Within harmonic transition-state theory on RPBE//rev-vdW-DF2, the formation of COOH* and H* from HCOOH* on the Rh(111) slab with Cp preadsorbed at a surface density of 1.9 nm⁻² (A = 1.57 nm²) is found to have a common logarithm of the rate constant of the back reaction in s⁻¹ per site, at 300 °C and unit coverages of 4.6.